Computed values

| crystal | symmetry | case | theory | remark | result |
|---|---|---|---|---|---|
| HfTiSi | Pnma | neutral Si vacancy, 24-atom cell, from the pure elements | DFT (LDA) | doubtful: it includes the strain energy of another functional's geometry | E_f 4.1 eV |
| Rh5In6(001) surface | Immm, #71 | thickness t = 20.3 Å | HSEsol | - | DOS near E_F (about ±0.2 eV) 0.325 states/eV per atom |
| Y3PtAl3Si2(10-10) surface | P-62m, #189 | thickness t = 17.8 Å | MS-B86bl | - | DOS near E_F (about ±0.2 eV) 0.312 states/eV per atom |
| BaPdO3(10-10) surface | P6_3mc, #186 | thickness t = 9.8 Å | DFT-r2SCAN | - | ionisation energy 4.0 eV |
| MgAl2Se2S2 | C2, #5 | - | PET-OMat-S+D3(BJ) (machine-learned potential) | - | E_form -1.1 eV atom⁻¹ |
| Hf4TiCrC4 | C2/m, #12 | N_i×, 30-atom supercell, referenced to the pure elements | DFT-r2SCAN | doubtful | E_f -3.4 eV |
| CaLaCuTe3 | Cmcm, #63 | Cu_Te× (6-fold site), 36-atom simulation cell | DFT-HSE06 | - | theoretical widest band gap in the vicinity of the Fermi level 1.036 eV; theoretical electronic gap between occupied and empty levels 0.000 eV |
| Ta5Mo2(001) surface | C2/m, #12 | thickness t = 7.2 Å | EAM (force field) | - | γ_surf 2.6 J m-2 |